crystal; space group; case; functional; remark; surface energy [J/m²]
(010) CuTi4Si4 surface; C2/m; t_film = 3.6 Å; SG4; doubtful: it includes the strain energy of another functional's geometry; 2.56
RhPd4Zn5; P4/mmm; (101) surface, 11.9 Å film; LDA; doubtful: it includes the strain energy of another functional's geometry; 2.12
(010) ordered Ga0.5Al0.5As0.5Sb0.5 surface; Cm; t_film = 8.0 Å; r2SCAN; -; 0.40
Co4PtNi; P6/mmm; (11-20) surface, 4.0 Å film; EAM (force field); -; 2.11
(10-10) MoZr2B6 surface; P6/mmm; t_film = 13.9 Å; r2SCAN; -; 2.66
(10-10) AlAu5 surface; P-62m; t_film = 12.9 Å; r2SCAN; doubtful: it includes the strain energy of another functional's geometry; 0.96
(100) Al5Pd2Zr surface; I4/mmm; t_film = 8.2 Å; HSE06; doubtful: it includes the strain energy of another functional's geometry; 1.73
TaWMo2; P4/mmm; (110) surface, 6.7 Å film; PET-MAD-S 1.6 (machine-learned potential); -; 3.14
(10-10) ordered Cs0.5K0.5NaTe surface; P-3m1; t_film = 18.5 Å; mBEEF; doubtful: it includes the strain energy of another functional's geometry; 0.53
(110) Al4Ni2RhIr surface; P4/mmm; t_film = 10.4 Å; r2SCAN; -; 1.83
(111) MnSb2 surface; Pa-3; t_film = 11.2 Å; r2SCAN; -; 0.69
(010) MoHfTi2C4 surface; C2/m; t_film = 7.7 Å; PBEsol; -; 3.45
Ni2AuCuSn4; P-3m1; (10-10) surface, 3.5 Å film; PBEsol; -; 0.99
(100) PdSr2Ba3 surface; Immm; t_film = 8.7 Å; HSE06; doubtful: it includes the strain energy of another functional's geometry; 0.40
KAuI4; P21/c; (001) surface, 6.8 Å film; r2SCAN; -; 0.10
Li2SiO3; Cmc21; (110) surface, 14.0 Å film; SevenNet-0 (machine-learned potential); -; 0.93
(100) Pd2HfSi2 surface; I4/mmm; t_film = 3.9 Å; PBEsol; -; 1.78
BaPd2Ga; R-3m; (11-20) surface, 8.8 Å film; HSEsol+SOC; doubtful: it includes the strain energy of another functional's geometry; 0.92
(11-20) ZnHf2N surface; R-3m; t_film = 6.4 Å; HSE06; doubtful: it includes the strain energy of another functional's geometry; 2.12
(10-11) MnNaCl3 surface; R-3; t_film = 5.4 Å; r²SCAN+rVV10; doubtful: it includes the strain energy of another functional's geometry; 0.35
(110) RuMnCrAs surface; F-43m; t_film = 8.3 Å; r2SCAN; -; 0.92
(111) L12 Cu3Ag surface; Pm-3m; t_film = 4.3 Å; r2SCAN; -; 1.26
(110) ordered YIn0.2Al0.8 surface; P4/mmm; t_film = 5.1 Å; PET-OMAD-S (machine-learned potential); -; 1.07
NaCdAs; Pnma; (001) surface, 4.0 Å film; HSE06; doubtful: it includes the strain energy of another functional's geometry; 0.40